First-principles data

1. GaMg2AgS4 (Pmn2_1, orthorhombic): G0W0@r²SCAN (with r²SCAN's spin-orbit coupling added) smallest direct bandgap in single-shot GW (G₀W₀) with spin–orbit effects 3.93 eV, calculated energy difference between the lowest direct and fundamental quasiparticle gaps (G₀W₀ including spin–orbit coupling) 0.00 eV
2. ordered SrSe0.5S0.5 (R-3m, rhombohedral): G0W0@r²SCAN (with r²SCAN's spin-orbit coupling added) smallest direct bandgap in single-shot GW (G₀W₀) with spin–orbit effects 4.59 eV, calculated energy difference between the lowest direct and fundamental quasiparticle gaps (G₀W₀ including spin–orbit coupling) 0.59 eV
3. Ge3P4 (P-43m): G0W0@r²SCAN (with r²SCAN's spin-orbit coupling added) smallest direct bandgap in single-shot GW (G₀W₀) with spin–orbit effects 0.88 eV, calculated energy difference between the lowest direct and fundamental quasiparticle gaps (G₀W₀ including spin–orbit coupling) 0.04 eV
4. GaAl4Sb5 (Imm2): G0W0@r²SCAN (with r²SCAN's spin-orbit coupling added) smallest direct bandgap in single-shot GW (G₀W₀) with spin–orbit effects 1.80 eV, calculated energy difference between the lowest direct and fundamental quasiparticle gaps (G₀W₀ including spin–orbit coupling) 0.23 eV
5. Hg3Tl2Te4 (C2/c, monoclinic): G0W0@r²SCAN (with r²SCAN's spin-orbit coupling added) smallest direct bandgap in single-shot GW (G₀W₀) with spin–orbit effects 1.28 eV, calculated energy difference between the lowest direct and fundamental quasiparticle gaps (G₀W₀ including spin–orbit coupling) 0.00 eV
6. sodium ditungstate (Cmc2_1, orthorhombic): G0W0@r²SCAN (with r²SCAN's spin-orbit coupling added) smallest direct bandgap in single-shot GW (G₀W₀) with spin–orbit effects 4.18 eV, calculated energy difference between the lowest direct and fundamental quasiparticle gaps (G₀W₀ including spin–orbit coupling) 0.26 eV
7. tetraphosphorus hexasulfide (P2_1/c, monoclinic): G0W0@r²SCAN smallest direct bandgap in single-shot GW (G₀W₀) with spin–orbit effects 3.74 eV, calculated energy difference between the lowest direct and fundamental quasiparticle gaps (G₀W₀ including spin–orbit coupling) 0.12 eV
8. AlCdSbSe (R3m, rhombohedral): G0W0@r²SCAN (with r²SCAN's spin-orbit coupling added) smallest direct bandgap in single-shot GW (G₀W₀) with spin–orbit effects 1.38 eV, calculated energy difference between the lowest direct and fundamental quasiparticle gaps (G₀W₀ including spin–orbit coupling) 0.00 eV
9. Be2ZnSe3 (Fdd2, orthorhombic): G0W0@r²SCAN (with r²SCAN's spin-orbit coupling added) smallest direct bandgap in single-shot GW (G₀W₀) with spin–orbit effects 4.02 eV, calculated energy difference between the lowest direct and fundamental quasiparticle gaps (G₀W₀ including spin–orbit coupling) 0.00 eV
10. Cd2Hg2MgSe5 (C2, monoclinic): G0W0@r²SCAN (with r²SCAN's spin-orbit coupling added) smallest direct bandgap in single-shot GW (G₀W₀) with spin–orbit effects 1.29 eV, calculated energy difference between the lowest direct and fundamental quasiparticle gaps (G₀W₀ including spin–orbit coupling) 0.00 eV
11. orthorhombic zinc silicon nitride: G0W0@r²SCAN (with r²SCAN's spin-orbit coupling added) smallest direct bandgap in single-shot GW (G₀W₀) with spin–orbit effects 5.55 eV, calculated energy difference between the lowest direct and fundamental quasiparticle gaps (G₀W₀ including spin–orbit coupling) 0.32 eV
12. lanthanum orthoantimonate (P2_1/c, monoclinic): G0W0@r²SCAN (with r²SCAN's spin-orbit coupling added) smallest direct bandgap in single-shot GW (G₀W₀) with spin–orbit effects 5.61 eV, calculated energy difference between the lowest direct and fundamental quasiparticle gaps (G₀W₀ including spin–orbit coupling) 0.00 eV